DFT results

1. amorphous In-Ga oxide (In:Ga = 1:2), Ga atom (bonded to 5 O; 3.85 Å from the defect) at an O vacancy with one H 4.3 Å away (charge +1; as H on metal; the missing O was bonded to 1 In and 2 Ga; the metals nearest to the vacant site are Ga at 1.9 Å, In at 2.0 Å, Ga at 2.3 Å, In at 2.9 Å and Ga at 3.5 Å): LAK on r²SCAN geometries (remark: such values missed their lab check; a learned potential made the glass) ⁷¹Ga C_Q -17.2 MHz
2. Ga-Zn-O in the amorphous phase (Ga:Zn at. ratio 1:5), Ga atom (bonded to 4 O; 2.89 Å from the defect) at an O vacancy holding one H (charge +1; as H on metal; the missing O was bonded to 1 Ga and 2 Zn; nearest metals Zn at 1.7 Å, Zn at 1.8 Å, Ga at 2.9 Å, Zn at 3.0 Å and Zn at 3.5 Å): r²SCAN (remark: such values missed their lab check; a learned potential made the glass) ⁷¹Ga C_Q -13.6 MHz, η_Q 0.68
3. amorphous Ga-Zn oxide (Ga:Zn = 1:1), Ga atom (bonded to 4 O; to 5 O without the defect; 2.10 Å from the defect) at an O vacancy (charge +2; the missing O was bonded to 1 Ga and 3 Zn; nearest metals Ga at 2.1 Å, Zn at 2.7 Å, Zn at 2.8 Å, Zn at 2.9 Å and Ga at 3.2 Å): r²SCAN (remark: such values missed their lab check; a learned potential made the glass; includes a lasting rearrangement of the glass) ⁷¹Ga C_Q 22.4 MHz, η_Q 0.77
4. non-crystalline In–Ga–Zn oxide with [In]:[Ga]:[Zn] = 1:2:1, Ga atom (bonded to 4 O; 3.49 Å from the defect) at an O vacancy holding one H (charge -1; as H on metal; the missing O was bonded to 1 In, 1 Ga and 1 Zn; nearest metals Ga at 1.8 Å, Zn at 2.1 Å, In at 2.6 Å, Zn at 3.0 Å and Ga at 3.2 Å): r²SCAN (remark: such values missed their lab check; a learned potential made the glass; it may ionize in a larger cell; metals trap two of the electrons, and in HSE06 such forms are almost never as stable as charge +1) ⁷¹Ga C_Q 22.2 MHz, η_Q 0.15
5. In-Ga-O in the amorphous phase (In:Ga at. ratio 1:1), Ga atom (bonded to 4 O at 1.82 to 1.86 Å), undefected host, quenched structure no. 8: LAK on r²SCAN geometries (remark: such values missed their lab check; a learned potential made the glass) ⁷¹Ga C_Q 16.4 MHz
6. amorphous In-Ga oxide (In:Ga = 1:5), Ga atom (bonded to 5 O at 1.85 to 2.30 Å), defect-free, quenched sample 6: LAK on r²SCAN geometries (remark: such values missed their lab check; a learned potential made the glass; the sign means little, as η is near 1) ⁷¹Ga C_Q 10.1 MHz
7. amorphous Ga2O3, Ga atom (bonded to 4 O; 3.86 Å from the defect) at an O vacancy with one H 3.0 Å away (charge -1; as H on metal; the missing O was bonded to 3 Ga; the metals nearest to the vacant site are Ga at 1.5 Å, Ga at 1.8 Å, Ga at 2.3 Å, Ga at 3.2 Å and Ga at 3.5 Å): LAK on r²SCAN geometries (remark: such values missed their lab check; a learned potential made the glass; metals trap two of the electrons) ⁷¹Ga C_Q 26.2 MHz
8. Ga-Zn-O in the amorphous phase (Ga:Zn at. ratio 2:1), Ga atom (bonded to 4 O; 3.67 Å from the defect) at an O vacancy holding two H (charge +2; as one H on metal and a hydroxyl; the missing O was bonded to 2 Ga and 1 Zn; nearest metals Zn at 1.7 Å, Ga at 1.8 Å, Ga at 3.1 Å, Ga at 3.3 Å and Ga at 3.3 Å): r²SCAN (remark: such values missed their lab check; a learned potential made the glass; includes a lasting rearrangement of the glass) ⁷¹Ga C_Q -15.6 MHz, η_Q 0.79